Calculated properties

With GGA-PBE, we obtain for ZnIn₃Al₆ (P1) an E_form of 0.11 eV/atom.